First-principles data

| Compound | Symmetry | Case | observed | Functional | Remark | Largest on-site spin moment [μ_B] |
|---|---|---|---|---|---|---|
| SiSe2 | P21/c | Ir substituting for Si (site 2 of 2), 1 in 8 | - | r2SCAN+D3(BJ) | - | 0.496 |
| Rh2O3(II)-type Fe2O3 | - | - | Fe2O3 (α, R-3c): ordered moment 4.9 μB (for Fe) | BEEF-vdW | doubtful: the moment doesn't fit the electron count, so bands are partly filled on this k-mesh | 3.496 |